{"compound": "BaPd2Al", "space_group": "R-3m", "system": "Pb substituting for Al, 1 in 8", "method": "DFT (r2SCAN)", "density of states within about 0.4 eV of the Fermi level [states/eV per atom]": 0.466}
{"compound": "BaMgZn2Al2", "space_group": "P-3m1", "system": "neutral Mg vacancy, 24-atom cell", "method": "DFT (PBEsol)", "density of states within about 0.4 eV of the Fermi level [states/eV per atom]": 0.479}
{"compound": "tetragonal W₈Nb", "space_group": "I4/mmm", "method": "DFT (PBEsol)", "energy of formation [eV/atom]": -0.03}
{"compound": "HfZrNb2N4", "space_group": "P-1", "method": "hybrid DFT (HSE06)", "density of states within about 0.4 eV of the Fermi level [states/eV per atom]": 0.197}